Calculated properties

PBE+D3(BJ) gives boehmite (HAlO<sub>2</sub>) [#36] (+1.6% biaxial strain in the (010) plane) a strain normal to the (010) plane of -1.026 %.